First-principles data

AgAl2O3Cl (Cm) | MGGAC | calculated bandgap energy: 2.5 eV
MoSiTi (P4/nmm, no. 129) | DFT-HSE06 | calculated bandgap energy: 0.0 eV
Sc2InGaN4 (R3m) | DFT-r2SCAN | calculated bandgap energy: 1.4 eV
ordered NaSe0.75S0.25 (P3m1, no. 156) | SOGGA11-X | calculated bandgap energy: 3.5 eV
ordered Cd0.75Zn0.25S0.75Te0.25 (P3m1, no. 156), ε_biax = -3% in the (0001) plane | PBE0 | calculated bandgap energy: 1.0 eV
anti-ReO3 Cu3N, +3% [111] uniaxial strain, lateral dimensions fixed | DFT-HSE06 | calculated bandgap energy: 1.0 eV [expt.: unstrained Cu3N (anti-ReO3, Pm-3m): optical gap = 1.92 eV (UV-vis absorption)]
ordered Hf0.75Zr0.25O2 (P2/m, no. 10) | vdW-DF3-opt2 | calculated bandgap energy: 3.8 eV
beta′-MoO3 (P21/c, no. 14) | DFT-HSE06 (remark: doubtful) | calculated bandgap energy: 2.7 eV [expt.: MoO3 (Pnma): band gap = 2.9 eV (direct)]